Ge3TeSe2 (P-3m1, No. 164) by optB86b-vdW -> energy of formation -0.2 eV/atom